Computed values

Task: estimate the r2SCAN meta-GGA result for low-temperature Ni3Sn2 (r2SCAN structure, axes b < a < c).
Answer: average Fermi velocity 4.04 ×10⁵ m/s

Task: estimate the r2SCAN meta-GGA result for orthorhombic Ca2Hg (#62) (r2SCAN structure, axes b < a < c).
Answer: average Fermi velocity 3.92 ×10⁵ m/s

Q: What does HSE06 hybrid DFT give for orthorhombic Sr3Tl5 (#63) (r2SCAN structure, axes b < a < c)?
A: The average Fermi velocity is 5.29 ×10⁵ m/s.

Q: What does LAK give for hexagonal B3Ru2 (#194) (r2SCAN structure)?
A: The average Fermi velocity is 7.35 ×10⁵ m/s.

Task: estimate the r2SCAN meta-GGA result for hexagonal La2RhSi3 (#191) (r2SCAN structure).
Answer: average Fermi velocity 4.48 ×10⁵ m/s

Q: What does r2SCAN + SOC give for orthorhombic NbPtSi (#62) (r2SCAN structure, axes b < a < c)?
A: The average Fermi velocity is 3.01 ×10⁵ m/s.

Task: estimate the HSE06 hybrid DFT result for tetragonal Ge2MgY2 (#127) (r2SCAN structure).
Answer: average Fermi velocity 5.93 ×10⁵ m/s

Task: estimate the DFT (PBEsol) result for L1₁-ordered CuPt (r2SCAN structure).
Answer: average Fermi velocity 8.11 ×10⁵ m/s

Task: estimate the r2SCAN + SOC result for VIr3 (Pm-3m) (r2SCAN structure).
Answer: average Fermi velocity 6.33 ×10⁵ m/s

Q: What does r2SCAN + SOC give for orthorhombic MoPRh (#62) (r2SCAN structure, axes b < a < c)?
A: The average Fermi velocity is 3.00 ×10⁵ m/s.

Task: estimate the r2SCAN meta-GGA result for Lu3Cu4Si4 (Immm) (r2SCAN structure, axes a < b < c).
Answer: average Fermi velocity 6.32 ×10⁵ m/s

Task: estimate the r2SCAN meta-GGA result for cubic PdSbSe (#198) (r2SCAN structure).
Answer: average Fermi velocity 4.45 ×10⁵ m/s

Q: What does HSE06 hybrid DFT give for tetragonal Al2CaGa2 (#139) (r2SCAN structure)?
A: The average Fermi velocity is 9.10 ×10⁵ m/s.

Q: What does r2SCAN meta-GGA give for InP3 (R-3m) (r2SCAN structure)?
A: The average Fermi velocity is 5.54 ×10⁵ m/s.

Task: estimate the r2SCAN meta-GGA result for Ni2TiIn (Fm-3m) (r2SCAN structure) (remark: the lattice has imaginary phonons at 295 K in one or more functionals).
Answer: average Fermi velocity 3.26 ×10⁵ m/s

Task: estimate the HSE06 hybrid DFT result for MoCo2B4 (Immm) (r2SCAN structure, axes a < b < c).
Answer: average Fermi velocity 5.97 ×10⁵ m/s

Q: What does HSE06 hybrid DFT give for tetragonal B2C2Y (#127) (r2SCAN structure)?
A: The average Fermi velocity is 9.30 ×10⁵ m/s.

Task: estimate the r2SCAN + SOC result for orthorhombic As2BaPt (#63) (r2SCAN structure, axes c < a < b).
Answer: average Fermi velocity 6.24 ×10⁵ m/s

Task: estimate the r2SCAN meta-GGA result for orthorhombic Ga2NiSc (#63) (r2SCAN structure, axes a < c < b).
Answer: average Fermi velocity 5.46 ×10⁵ m/s

Task: estimate the DFT (PBEsol) result for orthorhombic PtSc2 (#62) (r2SCAN structure, axes b < a < c).
Answer: average Fermi velocity 1.96 ×10⁵ m/s

Task: estimate the r2SCAN meta-GGA result for hexagonal CuLi2P (#194) (r2SCAN structure).
Answer: average Fermi velocity 6.29 ×10⁵ m/s

Task: estimate the r2SCAN meta-GGA result for orthorhombic BPd4Sr (#62) (r2SCAN structure, axes b < a < c).
Answer: average Fermi velocity 5.30 ×10⁵ m/s

Q: What does r2SCAN meta-GGA give for tetragonal Hg2Na3 (#136) (r2SCAN structure)?
A: The average Fermi velocity is 6.16 ×10⁵ m/s.

Task: estimate the HSE06 hybrid DFT result for tetragonal Cd2Ge2Sr (#139) (r2SCAN structure).
Answer: average Fermi velocity 6.90 ×10⁵ m/s

Task: estimate the DFT (PBEsol) result for LuNiP (P63/mmc) (r2SCAN structure).
Answer: average Fermi velocity 4.92 ×10⁵ m/s

Task: estimate the r2SCAN meta-GGA result for LuOsB2 (Pnma) (r2SCAN structure, axes b < a < c).
Answer: average Fermi velocity 2.49 ×10⁵ m/s

Task: estimate the r2SCAN meta-GGA result for orthorhombic RuTaTe4 (#31) (r2SCAN structure, axes a < b < c) (remark: without dispersion, so weakly bound layers or chains may lie too far apart).
Answer: average Fermi velocity 2.75 ×10⁵ m/s

Q: What does r2SCAN + SOC give for tetragonal B2C2La (#127) (r2SCAN structure)?
A: The average Fermi velocity is 7.79 ×10⁵ m/s.

Task: estimate the HSE06 hybrid DFT result for hexagonal GeOsZr (#189) (r2SCAN structure).
Answer: average Fermi velocity 6.21 ×10⁵ m/s

Q: What does LAK give for orthorhombic BaPdSb2 (#63) (r2SCAN structure, axes a < c < b) (remark: without dispersion, so weakly bound layers or chains may lie too far apart)?
A: The average Fermi velocity is 7.17 ×10⁵ m/s.

Q: What does HSE06 hybrid DFT give for CsCl-type LaTl (#221) (r2SCAN structure)?
A: The average Fermi velocity is 7.55 ×10⁵ m/s.

Task: estimate the DFT (PBEsol) result for LiRhGa2 (Fm-3m) (r2SCAN structure).
Answer: average Fermi velocity 8.91 ×10⁵ m/s